compound; space group; system; method; remark; result; experimental value
rock-salt SnTe; No. 225; under uniaxial strain of +1.5% in the [111] direction, other dimensions fixed; r²SCAN; -; "optical absorption threshold at 10 per micron 0.765 eV; 589 nm reflectivity 71.76 %; refractive index n (λ = 589 nm) 3.019; imaginary part of the refractive index at 589 nm 5.159; refractive index n (λ = 193 nm) 1.581; imaginary part of the refractive index at 193 nm 1.635"; unstrained SnTe (Fm-3m): refractive index = 6.5 (at 1000 nm, 298 K)
O; No. 136; -; sX-LDA; doubtful: the result may have an error that comes from the set-up or the analysis; "optical absorption threshold at 10 per micron 10.35 eV; 589 nm reflectivity 1.837 %; refractive index n (λ = 589 nm) 1.314; refractive index n (λ = 193 nm) 1.370"; O2 (solid): refractive index = 1.25 (4 K)
AgCuSO4; I-4; -; HSE06; -; "optical absorption threshold at 10 per micron 5.253 eV; 589 nm reflectivity 8.032 %; refractive index n (λ = 589 nm) 1.791; imaginary part of the refractive index at 589 nm 0.000; refractive index n (λ = 193 nm) 1.951; imaginary part of the refractive index at 193 nm 0.124"; -
ordered TlAlSe₁.₅S₀.₅; No. 6; -; r²SCAN; -; "optical absorption threshold at 10 per micron 3.068 eV; 589 nm reflectivity 20.07 %; refractive index n (λ = 589 nm) 2.623; imaginary part of the refractive index at 589 nm 0.000; imaginary part of the refractive index at 193 nm 1.656"; -
molybdenum bismuth fluoride MoBiF₆; No. 148; -; r²SCAN50; -; "optical absorption threshold at 10 per micron 7.884 eV; 589 nm reflectivity 4.047 %; refractive index n (λ = 589 nm) 1.504; imaginary part of the refractive index at 589 nm 0.000; refractive index n (λ = 193 nm) 1.607; imaginary part of the refractive index at 193 nm 0.000"; -
CuAu-ordered CuInS₂; -; -; LAK; -; "optical absorption threshold at 10 per micron 2.049 eV; 589 nm reflectivity 23.51 %; refractive index n (λ = 589 nm) 2.772; imaginary part of the refractive index at 589 nm 0.517; refractive index n (λ = 193 nm) 2.244; imaginary part of the refractive index at 193 nm 1.676"; CuInS2 (chalcopyrite, I-42d): refractive index = 2.6
ordered Sr₀.₅Ca₀.₅ZrO₃; No. 123; -; mTASK; -; "optical absorption threshold at 10 per micron 5.992 eV; 589 nm reflectivity 9.350 %; refractive index n (λ = 589 nm) 1.881; imaginary part of the refractive index at 589 nm 0.000; refractive index n (λ = 193 nm) 2.451; imaginary part of the refractive index at 193 nm 0.356"; -
chromium silicide CrSi₂; No. 70; sheared by +2.25% between the [010] and [100] axes; TASK; -; "optical absorption threshold at 10 per micron 1.125 eV; 589 nm reflectivity 51.00 %; refractive index n (λ = 589 nm) 4.862; imaginary part of the refractive index at 589 nm 2.308; refractive index n (λ = 193 nm) 2.978; imaginary part of the refractive index at 193 nm 3.275"; CrSi2 (P6222): refractive index = 2.458 (at 400 nm, polycrystalline film)
hafnium oxide HfO₂; No. 205; -; r²SCAN; -; "optical absorption threshold at 10 per micron 5.388 eV; 589 nm reflectivity 14.48 %; refractive index n (λ = 589 nm) 2.228; imaginary part of the refractive index at 589 nm 0.000; refractive index n (λ = 193 nm) 2.876"; HfO2 (phase not stated): refractive index = 1.95 (infrared)
strontium calcium telluride SrCa₂Te₃; No. 164; -; r²SCAN; -; "optical absorption threshold at 10 per micron 3.065 eV; 589 nm reflectivity 20.65 %; refractive index n (λ = 589 nm) 2.666; imaginary part of the refractive index at 589 nm 0.000; refractive index n (λ = 193 nm) 1.871; imaginary part of the refractive index at 193 nm 1.891"; -
GeS; No. 129; -; HSE06; -; "optical absorption threshold at 10 per micron 1.528 eV; 589 nm reflectivity 50.57 %; refractive index n (λ = 589 nm) 5.421; imaginary part of the refractive index at 589 nm 1.623; refractive index n (λ = 193 nm) 1.157; imaginary part of the refractive index at 193 nm 2.111"; GeS (Pnma): refractive index = 3.5 (single crystal, 298 K, zero-frequency limit, electronic part only)
copper gallium selenide CuGaSe₂; No. 84; -; HSE06; -; "optical absorption threshold at 10 per micron 3.911 eV; 589 nm reflectivity 14.55 %; refractive index n (λ = 589 nm) 2.234; imaginary part of the refractive index at 589 nm 0.000; refractive index n (λ = 193 nm) 2.570; imaginary part of the refractive index at 193 nm 1.354"; CuGaSe2 (I-42d): refractive index = 2.97 (single crystal, at 810 nm, at 1.53 eV)
Ac₂HfN₂Se₂; No. 139; in the unit cell of Ac₂HfN₂S₂; mBEEF; -; "optical absorption threshold at 10 per micron 2.916 eV; 589 nm reflectivity 25.07 %; refractive index n (λ = 589 nm) 2.992; imaginary part of the refractive index at 589 nm 0.193; refractive index n (λ = 193 nm) 2.709; imaginary part of the refractive index at 193 nm 1.909"; -
AlClS; No. 160; -0.8% uniaxial strain parallel to [112̄0]; rev-vdW-DF2; -; "optical absorption threshold at 10 per micron 4.779 eV; 589 nm reflectivity 13.59 %; refractive index n (λ = 589 nm) 2.168; imaginary part of the refractive index at 589 nm 0.000; refractive index n (λ = 193 nm) 2.271; imaginary part of the refractive index at 193 nm 1.635"; -
ordered Sn₀.₇₅Ge₀.₂₅O₂; No. 71; -2.4% isotropic strain within the (001) plane; r²SCAN; -; "optical absorption threshold at 10 per micron 4.471 eV; 589 nm reflectivity 10.88 %; refractive index n (λ = 589 nm) 1.984; imaginary part of the refractive index at 589 nm 0.000; refractive index n (λ = 193 nm) 2.202; imaginary part of the refractive index at 193 nm 0.308"; -
ordered Ga₀.₄Al₀.₆P; No. 8; -1.5% uniaxial strain parallel to [100]; HSE06; -; "optical absorption threshold at 10 per micron 3.874 eV; 589 nm reflectivity 24.93 %; refractive index n (λ = 589 nm) 2.994; imaginary part of the refractive index at 589 nm 0.000; refractive index n (λ = 193 nm) 2.253; imaginary part of the refractive index at 193 nm 3.087"; -